| Compound | Space group | System | Functional | Remark | Result |
|---|---|---|---|---|---|
| ZrTaMo2 | Fm-3m | - | hybrid DFT (HSE06) | - | density of states N(E) averaged over approximately E_F ± 0.2 eV 0.917 states/eV per atom; Fermi velocity averaged over the Fermi surface 6.635 10⁵ m/s |
| ordered In2As0.5P0.5Bi | I-4, no. 82 | +1.5% (001) biaxial strain | hybrid DFT (HSE06) | - | mean atomic volume 32.6 Å3/atom |
| Sr-Mg-Lu compound SrMg2Lu | P4/mmm, no. 123 | - | DFT (PBEsol) | without LO-TO splitting | top zone-centre optical mode 198 cm-1 |
| CoGa2Se4 | I-42m | +1.5% biaxial strain in the (001) plane, other dimensions held | DFT-LDA | - | magnetic moment per atom 0.00 μ_B/atom |
| InAl5As3P3 | P3m1, no. 156 | biaxially strained by -3% in the (0001) plane, cell otherwise fixed | hybrid DFT (HSE06) | - | theoretical energy gap 0.86 eV |
| Nb-Au-Li compound NbAuLi | Cmme, no. 67 | in the unit cell of NbAuAg | DFT (PBEsol) | without LO-TO splitting | top zone-centre optical mode 330 cm-1 |
| gallium niobate (GaNbO4) | F-43m, no. 216 | +1.5% uniaxial strain parallel to [110] | DFT (r2SCAN) | - | mean electronic dielectric constant ε_∞ 2.352; long-wavelength index of refraction (isotropic average) 1.534 |
| TiNi2Al | Fm-3m | - | AM05+SOC | - | density of states N(E) averaged over approximately E_F ± 0.2 eV 0.856 states/eV per atom |
| Na2YBiTeSe3 | Pm, no. 6 | - | DD-PBE0 | - | theoretical energy gap 2.41 eV |
| Cr-Ni compound CrNi2 | P63/mmc, no. 194 | - | hybrid DFT (HSE06) | doubtful: the cell isn't fully relaxed | magnetic moment per atom 1.67 μ_B/atom |
| tantalum niobium ruthenium nitride TaNb2RuN4 | P3m1, no. 156 | - | AM05 | - | density of states N(E) averaged over approximately E_F ± 0.2 eV 0.471 states/eV per atom |
| ZrFe4Au | F-43m | -1.5% biaxial strain in the (001) plane | MACE-MPA-0 (machine-learned potential) | - | strain energy per atom 5.576 meV per atom; mean biaxial stress (tension positive) -4.264 GPa |
| Fe-Al compound Fe7Al2 | P-3m1, no. 164 | - | hybrid DFT (HSE06) | - | mean atomic volume 12.7 Å3/atom |
| Ga6P2As3Sb | P-4m2, no. 115 | +3% (001) biaxial strain | hybrid DFT (HSE06) | - | wavenumber of the lowest-lying optical phonon at the Brillouin zone centre (negative if imaginary) 53.56 cm-1 |
| CoGe2 | C2/m | - | hybrid DFT (HSE06) | doubtful: it includes the strain energy of another functional's geometry | relative total energy (I4/mcm phase taken as zero) -2.44 meV per atom |
| lead tin sulfide Pb3SnS4 | R-3m, no. 166 | pressurized to 8 GPa | hybrid DFT (HSE06) | - | mean atomic volume 23.3 Å3/atom |